At the RPBE//rev-vdW-DF2 level, the reaction Ru(hfac)2(CO)2* → Ru(CF3C(O)CC(CF3)O)(hfac)(CO)2* + H* on Ru(0001) precovered with 15.7 Zn per nm² (1.59 nm² cell, hfac: hexafluoroacetylacetonate) (remark: the barrier may be too high, as the path starts above the reactants' lowest state) shows an energy of the transition state relative to the gas-phase reactant of 4.83 eV.
At the r²SCAN on r²SCAN+rVV10 geometries level, a free-standing (-111) film of 6 cation layers cut from monoclinic (P21/c) ZrO2 (with 2 H2O taken up on each face, doped with 1 Ge for Zr per 44 Å² cell, dopants in the outermost cation layer) (remark: not checked against measurements) shows a solution energy (taking up rutile GeO2 and giving off monoclinic ZrO2) of 0.451 eV per Ge.
At the PBE0-D3(BJ)//ωB97X-D3(BJ) level, the gas-phase abstraction Ru(CH2CHCH2)2(cod) + H → Ru(cyclo[CH2CH2CHCHCH2CHCHCH])(CH2CHCH2)2 + H2 (cod: 1,5-cyclooctadiene) (remark: the same calculation in ωB97M-V missed its lab check on activation energies) shows an activation enthalpy at 298 K (from separated reactants, doublet path) of 0.4 kJ/mol.
At the PBEsol on HSE06 geometries level, the calcium–manganese complex (Ca$_{\mathrm{Ga}}$–Mn$_{\mathrm{Ga}}$) in wurtzite gallium(III) nitride (charge -1, spin 2, about Cs symmetry, nucleus: Ga with 4 N at 1.91 to 1.97 Å, 3.22 Å from the atom with the most spin, mean of 2 alike) shows a net spin on the atom (in its Voronoi cell) of 0.019 electrons.